DFT results

- diamond cubic silicon [Fd-3m], pair made of an oxygen interstitial defect and aluminum on a lattice site, charge 0, spin 1/2, about Cs symmetry, nucleus: Si with 3 Si at 2.32 to 2.35 Å and 1 Al at 2.39 Å, 4.17 Å from the atom with the most spin, mean of 2 alike: PBEsol on HSE06 geometries (remark: this charge is never the stable one; probably depends on the cell's size; sensitive to the k-mesh) spin density integrated over the atom's Voronoi cell 0.021 electrons